DFT results

[optB88-vdW//rev-vdW-DF2] SiH adsorbed on Ru(10-11), 0.93 nm² cell: E_f per adsorbate at 15.1 nm⁻² (average, referenced to SiH4(g) and H2(g)) = -1.27 eV
[r2SCAN+rVV10//rev-vdW-DF2] overlayer of C atoms on the mixed Mo/Si termination of tetragonal MoSi2(110), 1.25 nm² cell (remark: not checked against measurements): E_f per adsorbate at 0.8 nm⁻² (average, referenced to CH4(g) and H2(g)) = 1.46 eV, E_f per adsorbate at 2.4 nm⁻² (average, referenced to CH4(g) and H2(g)) = 1.57 eV, E_f per adsorbate at 4.0 nm⁻² (average, referenced to CH4(g) and H2(g)) = 1.89 eV
[rev-vdW-DF2] atomic aluminum adsorbed as a layer on Ir(211), 1.09 nm² cell (remark: not checked against measurements; lies above a mixture of thinner and denser layers in rev-vdW-DF2): mean formation energy per adsorbate at 9.1 per nm², against Al(s) = -1.77 eV, mean formation energy per adsorbate at 11.9 per nm², against Al(s) = -1.56 eV, mean formation energy per adsorbate at 12.8 per nm², against Al(s) = -1.44 eV
[RPBE//rev-vdW-DF2] atomic Co adsorbed on Co/Si-terminated CoSi(100), 1.17 nm² cell (remark: not checked against measurements; lies above a mixture of thinner and denser layers in rev-vdW-DF2): mean formation energy per adsorbate at 17.9 per nm², against Co(s) = 0.35 eV
[r2SCAN+rVV10//rev-vdW-DF2] an adlayer of atomic F on Ni(111), 0.85 nm² cell (remark: not checked against measurements; its magnetic state may differ from rev-vdW-DF2's): adlayer formation energy per adsorbate at 4.7/nm², with gas-phase F2 as the reference state = -3.55 eV, adlayer formation energy per adsorbate at 7.1/nm², with gas-phase F2 as the reference state = -3.43 eV, adlayer formation energy per adsorbate at 9.4/nm², with gas-phase F2 as the reference state = -3.35 eV, adlayer formation energy per adsorbate at 11.8/nm², with gas-phase F2 as the reference state = -3.29 eV, adlayer formation energy per adsorbate at 14.2/nm², with gas-phase F2 as the reference state = -3.13 eV, adlayer formation energy per adsorbate at 16.5/nm², with gas-phase F2 as the reference state = -3.11 eV
[optB88-vdW//rev-vdW-DF2] an adlayer of CHC on Si-terminated Mo3Si(110), 1.35 nm² cell (remark: not checked against measurements): E_f per adsorbate at 0.7 nm⁻² (average, referenced to CH4(g) and H2(g)) = 2.86 eV, E_f per adsorbate at 3.0 nm⁻² (average, referenced to CH4(g) and H2(g)) = 2.87 eV, E_f per adsorbate at 4.4 nm⁻² (average, referenced to CH4(g) and H2(g)) = 2.89 eV, E_f per adsorbate at 5.9 nm⁻² (average, referenced to CH4(g) and H2(g)) = 2.90 eV
[rev-vdW-DF2] adlayer of atomic N on Mo/N-terminated β-Mo2N(001), 1.08 nm² cell (remark: not checked against measurements): adlayer formation energy per adsorbate at 0.9/nm², with gas-phase N2 as the reference state = -1.30 eV, adlayer formation energy per adsorbate at 5.6/nm², with gas-phase N2 as the reference state = -1.43 eV, adlayer formation energy per adsorbate at 11.1/nm², with gas-phase N2 as the reference state = -0.87 eV, adlayer formation energy per adsorbate at 12.0/nm², with gas-phase N2 as the reference state = -0.75 eV, adlayer formation energy per adsorbate at 13.0/nm², with gas-phase N2 as the reference state = -0.64 eV, adlayer formation energy per adsorbate at 14.8/nm², with gas-phase N2 as the reference state = -0.46 eV
[RPBE//rev-vdW-DF2] surface-bound SiCl on the mixed Co/Si-terminated (110) plane of CoSi2, 1.21 nm² cell (remark: not checked against measurements): mean formation energy per adsorbate at 0.8 per nm², referenced to SiH4(g), HCl(g) and H2(g) = -1.37 eV, mean formation energy per adsorbate at 6.6 per nm², referenced to SiH4(g), HCl(g) and H2(g) = -1.17 eV, mean formation energy per adsorbate at 7.4 per nm², referenced to SiH4(g), HCl(g) and H2(g) = -1.14 eV, mean formation energy per adsorbate at 9.9 per nm², referenced to SiH4(g), HCl(g) and H2(g) = -0.79 eV
[r2SCAN+rVV10//rev-vdW-DF2] adsorbed layer of carbon atoms on the Si termination of TiSi(210) (lattice constants a > c > b), 0.97 nm² cell (remark: not checked against measurements; the surface itself rearranges): E_f per adsorbate at 4.1 nm⁻² (average, referenced to CH4(g) and H2(g)) = 2.23 eV, E_f per adsorbate at 6.2 nm⁻² (average, referenced to CH4(g) and H2(g)) = 2.21 eV, E_f per adsorbate at 8.2 nm⁻² (average, referenced to CH4(g) and H2(g)) = 2.22 eV
[r2SCAN+rVV10//rev-vdW-DF2] Me-amd-covered Ni/Si-terminated NiSi(111), 1.54 nm² cell, Me-amd: N,N'-dimethylacetamidinate (remark: not checked against measurements; a forced packing, past saturation): mean formation energy per adsorbate at 4.5 per nm², referenced to CH4(g), NH3(g) and H2(g) = 4.28 eV
[r2SCAN+rVV10//rev-vdW-DF2] an adlayer of OH on Si-terminated PtSi(011) (axes b < a < c), 1.58 nm² cell (remark: not checked against measurements; the surface itself rearranges; may be far too high, as forms that rebuild the surface were set aside): E_f per adsorbate at 6.3 nm⁻² (average, referenced to H2O(g) and H2(g)) = -1.51 eV, E_f per adsorbate at 11.4 nm⁻² (average, referenced to H2O(g) and H2(g)) = -1.06 eV
[optB88-vdW//rev-vdW-DF2] an adlayer of Cp on Al/Co-terminated CoAl(110), 1.6 nm² cell (remark: not checked against measurements; a forced packing, past saturation): E_f per adsorbate at 5.0 nm⁻² (average, referenced to CH4(g) and H2(g)) = 5.61 eV
[r2SCAN+rVV10//rev-vdW-DF2] layer of adsorbed N(CH3)2 on the Al-terminated γ-TiAl(110) slab, 1.37 nm² cell (remark: not checked against measurements; the slab's lower magnetic state isn't used): mean formation energy per adsorbate at 0.7 per nm², referenced to CH4(g), NH3(g) and H2(g) = 1.16 eV, mean formation energy per adsorbate at 1.5 per nm², referenced to CH4(g), NH3(g) and H2(g) = 1.18 eV, mean formation energy per adsorbate at 2.2 per nm², referenced to CH4(g), NH3(g) and H2(g) = 1.24 eV, mean formation energy per adsorbate at 2.9 per nm², referenced to CH4(g), NH3(g) and H2(g) = 1.27 eV, mean formation energy per adsorbate at 3.7 per nm², referenced to CH4(g), NH3(g) and H2(g) = 1.35 eV, mean formation energy per adsorbate at 4.4 per nm², referenced to CH4(g), NH3(g) and H2(g) = 1.43 eV
[r2SCAN+rVV10//rev-vdW-DF2] C2H5-covered Al-terminated Al3Ti(110), 1.4 nm² cell (remark: not checked against measurements): E_f per adsorbate at 0.7 nm⁻² (average, referenced to CH4(g) and H2(g)) = 1.36 eV, E_f per adsorbate at 2.9 nm⁻² (average, referenced to CH4(g) and H2(g)) = 1.29 eV, E_f per adsorbate at 4.3 nm⁻² (average, referenced to CH4(g) and H2(g)) = 1.27 eV, E_f per adsorbate at 5.0 nm⁻² (average, referenced to CH4(g) and H2(g)) = 1.31 eV, E_f per adsorbate at 5.7 nm⁻² (average, referenced to CH4(g) and H2(g)) = 1.36 eV, E_f per adsorbate at 6.4 nm⁻² (average, referenced to CH4(g) and H2(g)) = 1.41 eV
[RPBE//rev-vdW-DF2] an adlayer of atomic Ti on N/Ti-terminated TiN(100), 1.07 nm² cell (remark: not checked against measurements; may include the slab's own magnetism): mean formation energy per adsorbate at 14.0 per nm², against Ti(s) = 0.31 eV
[RPBE//rev-vdW-DF2] adsorbed OH on the Al-terminated (001) surface of θ-CuAl2, 1.46 nm² cell (remark: not checked against measurements; lies above a mixture of thinner and denser layers in rev-vdW-DF2): E_f per adsorbate at 2.7 nm⁻² (average, referenced to H2O(g) and H2(g)) = -1.14 eV
[rev-vdW-DF2] adlayer of RhCp on Rh(111), 1.57 nm² cell (remark: not checked against measurements): average formation energy per adsorbate at a coverage of 0.6 nm⁻², relative to bulk Rh and gas-phase CH4 and H2 = 5.03 eV, average formation energy per adsorbate at a coverage of 1.9 nm⁻², relative to bulk Rh and gas-phase CH4 and H2 = 4.99 eV, average formation energy per adsorbate at a coverage of 2.5 nm⁻², relative to bulk Rh and gas-phase CH4 and H2 = 5.01 eV, average formation energy per adsorbate at a coverage of 3.2 nm⁻², relative to bulk Rh and gas-phase CH4 and H2 = 5.11 eV, average formation energy per adsorbate at a coverage of 3.8 nm⁻², relative to bulk Rh and gas-phase CH4 and H2 = 5.15 eV, average formation energy per adsorbate at a coverage of 4.5 nm⁻², relative to bulk Rh and gas-phase CH4 and H2 = 5.23 eV
[rev-vdW-DF2] (10-11)-oriented, nitrogen-terminated epsilon-phase TaN with an atomic hydrogen overlayer, 1.12 nm² cell (remark: not checked against measurements; lies above a mixture of thinner and denser layers in rev-vdW-DF2): adlayer formation energy per adsorbate at 10.7/nm², with gas-phase H2 as the reference state = -0.67 eV
[RPBE//rev-vdW-DF2] surface-bound Al(CH3) on the mixed Al/Sc-terminated (111) plane of Al3Sc, 1.16 nm² cell (remark: not checked against measurements): average formation energy per adsorbate at a coverage of 0.9 nm⁻², relative to bulk Al and gas-phase CH4 and H2 = 0.28 eV, average formation energy per adsorbate at a coverage of 3.4 nm⁻², relative to bulk Al and gas-phase CH4 and H2 = 0.33 eV, average formation energy per adsorbate at a coverage of 5.2 nm⁻², relative to bulk Al and gas-phase CH4 and H2 = 0.47 eV, average formation energy per adsorbate at a coverage of 6.9 nm⁻², relative to bulk Al and gas-phase CH4 and H2 = 0.51 eV, average formation energy per adsorbate at a coverage of 8.6 nm⁻², relative to bulk Al and gas-phase CH4 and H2 = 0.71 eV, average formation energy per adsorbate at a coverage of 10.3 nm⁻², relative to bulk Al and gas-phase CH4 and H2 = 0.91 eV
[r2SCAN+rVV10//rev-vdW-DF2] overlayer of SiH3 species on the ScSi(010) slab terminated by both Sc and Si atoms (bulk axes c < a < b), 1.16 nm² cell (remark: not checked against measurements; at best metastable in rev-vdW-DF2): E_f per adsorbate at 8.6 nm⁻² (average, referenced to SiH4(g) and H2(g)) = -0.30 eV
[optB88-vdW//rev-vdW-DF2] adsorbed SiCl layer on the Si-terminated (210) surface of HfSi (lattice constants b < c < a), 1.07 nm² cell (remark: not checked against measurements; at best metastable in rev-vdW-DF2; lies above a mixture of thinner and denser layers in rev-vdW-DF2): mean formation energy per adsorbate at 7.5 per nm², referenced to SiH4(g), HCl(g) and H2(g) = -1.18 eV
[rev-vdW-DF2] N(CH3)2 adsorbed on Mo(110), 1.12 nm² cell (remark: the surface itself rearranges; a forced packing, past saturation): mean formation energy per adsorbate at 7.1 per nm², referenced to CH4(g), NH3(g) and H2(g) = 2.03 eV
[RPBE//rev-vdW-DF2] atomic C adlayer on Si-terminated NbSi2(10-12), 1.53 nm² cell (remark: not checked against measurements; the surface itself rearranges): E_f per adsorbate at 2.0 nm⁻² (average, referenced to CH4(g) and H2(g)) = 2.23 eV, E_f per adsorbate at 3.9 nm⁻² (average, referenced to CH4(g) and H2(g)) = 2.37 eV, E_f per adsorbate at 10.4 nm⁻² (average, referenced to CH4(g) and H2(g)) = 2.57 eV
[r2SCAN+rVV10//rev-vdW-DF2] SiF adlayer on Si-terminated TiSi2 (C54) (111), 1.36 nm² cell (remark: not checked against measurements): mean formation energy per adsorbate at 0.7 per nm², referenced to HF(g), SiH4(g) and H2(g) = -1.14 eV, mean formation energy per adsorbate at 8.8 per nm², referenced to HF(g), SiH4(g) and H2(g) = -1.54 eV